Simulation summary

formula	space group	method	E_surf [J/m2]
Ti3Te2S4(0001) surface	R-3m, #166	r²SCAN+rVV10	0.16